## orthorhombic Cr₃PtAu₄ (Cmmm, orthorhombic)
DFT-HSE06 results
remark: not the ground state
net magnetic moment μ: 1.70 μB/atom

## rhombohedral chromic chloride (R3̄, rhombohedral), 2D slab, 2-layer slab
rev-vdW-DF2 results
net magnetic moment μ: 0.75 μB/atom

## monoclinic MnPdCo₃Ni₃ (Pm, monoclinic)
DFT-PBEsol results
net magnetic moment μ: 1.29 μB/atom

## monoclinic Nb₃VO₈ (Pm, monoclinic)
DFT (LDA) results
net magnetic moment μ: 0.22 μB/atom